Computed values

At the MS-PBEl level, Rh3Zr3Hf2 (space group Immm, No. 71) shows a mean density of states in a window of roughly ±0.2 eV centred on EF of 0.870 states/eV per atom.
According to r2SCAN meta-GGA, MnTlCl3 (space group Pnma, No. 62) has a cell volume per atom of 25 A^3/atom.
According to r2SCAN meta-GGA, GaNiZr (space group P-62m, No. 189) has a cell volume per atom of 16 A^3/atom.
At the EAM (force field) level, Al3AgCu3 (space group P1, No. 1) shows a polycrystalline transverse sound velocity of 2.374 km s⁻¹ and a θD from elastic constants of 323.2 K.
At the HSE06 hybrid DFT level, a neutral copper monovacancy (V_Cu) (site 1 of 2) in Cu6Pd6Y (space group C2/m, No. 12) (26-atom supercell, referenced to the pure elements) (remark: doubtful: it includes the strain energy of another functional's geometry) shows a formation energy of 1.1 eV.
According to r2SCAN meta-GGA, the AuBaGe(11-20) surface (space group P-6m2, No. 187) (t_film = 6.7 Å) has a mean density of states in a window of roughly ±0.2 eV centred on EF of 0.758 states/eV per atom.
At the HSE06 hybrid DFT level, a neutral scandium monovacancy (V_Sc) (site 2 of 3) in MoSc3N4 (space group P2/c, No. 13) (cell size N_atoms = 32) shows a mean density of states in a window of roughly ±0.4 eV centred on EF of 0.132 states/eV per atom.
At the GGA-PBEsol level, a neutral ruthenium-on-yttrium antisite (Ru_Y) (next to 6 Rh and 2 Ru) in Rh5RuY6 (space group Cmmm, No. 65) (36-atom supercell, referenced to the pure elements) shows a formation energy of 3.4 eV.